Computed values

Q: What does r2SCAN+rVV10 give for SiS2(110) (Ibam) on a Ge(110) (Fd-3m) substrate, fit 3?
A: The work of separation is 0.294 J/m², the shortest distance across is 3.41 Å and the interface dipole is -0.276 eV.

Task: estimate the r2SCAN+rVV10 result for I4/mcm Ta2Si(101) on Immm Li2PdO2(011).
Answer: shortest distance across 1.89 Å and interface dipole 0.651 eV